* Cu₂FeInS₄ (space group I4̄2m): DFT-r2SCAN m_e* (DOS) 3.8 m_0, N_c at 300 K 1.8e+20 per cm³, splitting between the lowest CB and the next like-spin CB 0.01 eV, hole mass 1.6 m_0, hole DOS mass m_dh 2.4 m_0, effective valence band density of states (300 K) 9.1e+19 per cm³